Calculated properties

crystal & functional & remark & reaction energy relative to isolated adsorbed species, without coadsorbate interactions [eV] \\
\hline
CH$_3$NC(ads) → CH$_3$N(ads) + C(ads) on Mo(321) & RPBE//rev-vdW-DF2 & not checked against measurements & -0.60 \\